Computed values

| Formula | Symmetry | Functional | Elastic stiffness C46 [GPa] |
|---|---|---|---|
| monoclinic NbLuSr2O6 | P21/c | r²SCAN | 4.6 |